Computed values

[r²SCAN] AlAs4Ga2In (I-4, #82): computed band-gap energy = 1.09 eV
[r²SCAN] TaNi (P4/nmm), (001) surface, 5.8 Å film: computed band-gap energy = 0.00 eV
[HSE06] MoTiV2 (Fm-3m, #225), (110) face, t_film = 4.3 Å: computed band-gap energy = 0.00 eV
[LDA] Rh2ZnGe (P4/mmm): computed band-gap energy = 0.00 eV